When the As4 Cd1 Zn1(210) surface (P21/c, #14) is calculated with r²SCAN+rVV10, the surface energy per unit area is 0.58 J m⁻².